DFT results

Calculations on rock-salt SrS (Fm-3m) with revPBE yield a highest zone-centre mode frequency (LO/TO splitting included) of 271 cm⁻¹ and a ν<sub>LO</sub>(Γ) of 271 cm⁻¹. In experiments on it, the zone-centre LO phonon is 282 cm⁻¹.

Calculations on niningerite (magnesium monosulfide) with PBE0 yield a highest zone-centre mode frequency (LO/TO splitting included) of 408 cm⁻¹ and a ν<sub>LO</sub>(Γ) of 408 cm⁻¹. Measurements on it find a zone-centre LO phonon of 430 cm⁻¹ (NaCl type).

With r2SCAN, we obtain for wurtzite CdSe (P63mc) a highest zone-centre mode frequency (LO/TO splitting included) of 203 cm⁻¹. In the lab, it shows a zone-centre LO phonon of 213 cm⁻¹ (wurtzite, A1, Raman).

With HSE06, we obtain for AlSb (aluminium antimonide) (F-43m) a highest zone-centre mode frequency (LO/TO splitting included) of 339 cm⁻¹ and a ν<sub>LO</sub>(Γ) of 339 cm⁻¹. In the lab, it shows a zone-centre LO phonon of 345 cm⁻¹ (ZnS structure, infrared reflectivity oscillator fit).

With r2SCAN, we obtain for the manganese tungsten oxide MnWO4 (P2/c) (remark: with HSE06's ε∞) a highest zone-centre mode frequency (LO/TO splitting included) of 879 cm⁻¹.

With r2SCAN, harmonic, we obtain for 413 MAX phase Ti<sub>4</sub>AlN<sub>3</sub> (remark: the same as without the splitting, since it is a metal in r²SCAN) a highest zone-centre mode frequency (LO/TO splitting included) of 612 cm⁻¹.

With revPBE+D3, we obtain for zinc-blende ZnTe a highest zone-centre mode frequency (LO/TO splitting included) of 210 cm⁻¹ and a ν<sub>LO</sub>(Γ) of 210 cm⁻¹. When it is measured, the zone-centre LO phonon is 210 cm⁻¹ (zincblende, 298 K).

Calculations on AlTa<sub>4</sub>C<sub>3</sub> (P6<sub>3</sub>/mmc) with MS2 (remark: the same as without the splitting, since it is a metal in MS2) yield a highest zone-centre mode frequency (LO/TO splitting included) of 728 cm⁻¹.

Calculations on BiTeI (bismuth tellurium iodide) (P3m1) with r2SCAN+rVV10 yield a highest zone-centre mode frequency (LO/TO splitting included) of 156 cm⁻¹.

With PBEsol, harmonic, on the crystal relaxed again in that, we obtain for beta-dipotassium chromate a highest zone-centre mode frequency (LO/TO splitting included) of 977 cm⁻¹.

With PBE, we obtain for K<sub>4</sub>Nb<sub>6</sub>O<sub>17</sub> (tetrapotassium hexaniobate) (Pna2<sub>1</sub>) a highest zone-centre mode frequency (LO/TO splitting included) of 900 cm⁻¹.

With PBE+D3, we obtain for γ-copper monobromide a highest zone-centre mode frequency (LO/TO splitting included) of 163 cm⁻¹ and a ν<sub>LO</sub>(Γ) of 163 cm⁻¹. As measured, it has a zone-centre LO phonon of 165 cm⁻¹ (zincblende).

With HSE06+D3, we obtain for zinc-blende boron monoarsenide a highest zone-centre mode frequency (LO/TO splitting included) of 744 cm⁻¹ and a ν<sub>LO</sub>(Γ) of 744 cm⁻¹. In experiments on BAs (F-43m), the zone-centre LO phonon is 714 cm⁻¹ (zinc blende, Raman scattering).

With HSE06+D3, we obtain for zinc-blende aluminium arsenide a highest zone-centre mode frequency (LO/TO splitting included) of 417 cm⁻¹ and a ν<sub>LO</sub>(Γ) of 417 cm⁻¹. Measurements on it find a zone-centre LO phonon of 402 cm⁻¹ (300 K).

Calculations on corundum-type Ta<sub>2</sub>Mg<sub>4</sub>O<sub>9</sub> (P-3c1) with HSE06+D3 yield a highest zone-centre mode frequency (LO/TO splitting included) of 847 cm⁻¹.

Calculations on Li2GeO3 (Cmc21) with PBEsol, harmonic, on the crystal relaxed again in that yield a highest zone-centre mode frequency (LO/TO splitting included) of 875 cm⁻¹.

Calculations on Nb2CAs MAX phase (P63/mmc) with rev-vdW-DF2 (remark: the same as without the splitting, since it is a metal in rev-vdW-DF2) yield a highest zone-centre mode frequency (LO/TO splitting included) of 612 cm⁻¹.

Calculations on germanium-I with rVV10 (remark: the same as without the splitting, since it has no polar mode) yield a highest zone-centre mode frequency (LO/TO splitting included) of 262 cm⁻¹. Experiment gives Ge (Fd-3m) a zone-centre LO phonon of 9.12 THz (diamond).

With PBE+U, we obtain for orthorhombic tungsten(IV) telluride a highest zone-centre mode frequency (LO/TO splitting included) of 165 cm⁻¹.

With r2SCAN, harmonic, we obtain for chalcopyrite AgGaS2 (I-42d) a highest zone-centre mode frequency (LO/TO splitting included) of 390 cm⁻¹.

Calculations on PbFCl-type bismuthyl bromide with PBEsol, harmonic, on the crystal relaxed again in that yield a highest zone-centre mode frequency (LO/TO splitting included) of 508 cm⁻¹.

With revPBE, we obtain for m-gallium monotelluride (remark: it relaxed far from the starting structure) a highest zone-centre mode frequency (LO/TO splitting included) of 264 cm⁻¹.

With r2SCANh, we obtain for B2 caesium chloride a highest zone-centre mode frequency (LO/TO splitting included) of 158 cm⁻¹ and a ν<sub>LO</sub>(Γ) of 158 cm⁻¹. Experiment gives it a zone-centre LO phonon of 165 cm⁻¹ (CsCl type, infrared reflectivity oscillator fit).

With HSE06+D3, we obtain for KNb<sub>3</sub>O<sub>8</sub> (potassium triniobate) (Cmcm) a highest zone-centre mode frequency (LO/TO splitting included) of 1045 cm⁻¹.